crystal; space group; functional; formation energy from the elements [eV per atom]
AuYTe2; R-3m, No. 166; PBEsol; -0.72